Computed values

Crystal, Space group, Method, Remark, Net moment [μB/atom]
MoMn5Si2, "P-4m2, #115", r²SCAN, doubtful, 0.9
ZnMnF4, "P1, #1", PBEsol, not the ground state, 0.8